Computed values

Crystal, Space group, Case, Theory, Result
CoMoRu3Ti3, #99, +1% biaxial strain in the (100) plane, DFT (LDA), density of states within about 0.2 eV of the Fermi energy 0.727 states/eV per atom; spin polarisation near the Fermi level -13.70 %; largest atomic spin magnetic moment 0.907 Bohr magnetons
HfS6Se2Zr3, #166, -, DFT-PBEsol, GH 27.21 GPa; modulus of elasticity (Hill average) 66.98 GPa; elastic stiffness constant C11 77.30 GPa; elastic stiffness constant C12 22.07 GPa; elastic stiffness constant C13 20.72 GPa; elastic stiffness constant C33 92.59 GPa